According to derived from the RPA on formation and cohesion (on PBEsol's orbitals), SbZr (P63/mmc, #194) has a RPA-calculated compound formation energy ΔEf per Sb of -1.55 eV.